Simulation summary

Calculations on Ni2Ga2Al [P-3m1, #164] with PET-OMat-S (machine-learned potential) yield a volume of 13.9 Å³ per atom.